1. bare GaN(10-10), surface Ga atom (bonded to 3 N, and to Cl of the adsorbate; 0.1 Å above the adsorbate-free surface's top heavy atom) beside reacted Cl2 (split into Cl (on N) and Cl (on Ga)), coverage 1.01 per nm²: PBEsol ΔSCF on r2SCAN+rVV10 geometries (remark: its lab check passed, but had no case like this; its calibration, in a metal, may not carry over; other products may be lower) binding energy E_b of the gallium 2p3/2 level with respect to the vacuum level of the surface without adsorbates (calibrated to one measured line) 1122.18 eV
2. pristine β-Ga2O3(010), surface Ga atom (bonded to 4 O; 0.1 Å below the adsorbate-free surface's top heavy atom; one of 2 alike) beside reacted B2H6 (split into B2H5 (on O) and H (on Ga)), surface coverage 0.73 nm⁻²: PBEsol ΔSCF on r2SCAN+rVV10 geometries (remark: its lab check passed, but had no case like this; the surface is metastable, as it has a lower form; its calibration, in a metal, may not carry over; other products may be lower) binding energy E_b of the gallium 2p3/2 level with respect to the vacuum level of the surface without adsorbates (calibrated to one measured line) 1123.04 eV
3. bare, unpassivated (110) GaAs, surface Ga atom (bonded to 3 As, and to F of the adsorbate; 0.2 Å below the adsorbate-free surface's top heavy atom) beside reacted XeF2 (split into Xe (with no bond to the surface), F (on Ga) and F (on As)), surface coverage 0.74 nm⁻²: r2SCAN ΔSCF on r2SCAN+rVV10 geometries (remark: its lab check passed, but had no case like this; its calibration, in a metal, may not carry over; other products may be lower) binding energy E_b of the gallium 2p3/2 level with respect to the vacuum level of the surface without adsorbates (calibrated to one measured line) 1121.78 eV
4. pristine β-Si3N4(0001), Ga atom (bonded to 2 C, and to N of the surface) of intact adsorbed GaEt3, surface coverage 0.67 nm⁻²: r2SCAN ΔSCF on r2SCAN+rVV10 geometries (remark: its lab check passed, but had no case like this; the surface is metastable, as it has a lower form; partly dissociated, with a bond stretched by over 18%; its calibration, in a metal, may not carry over; at best metastable, as a reacted form is lower) binding energy E_b of the gallium 2p3/2 level with respect to the vacuum level of the surface without adsorbates (calibrated to one measured line) 1123.31 eV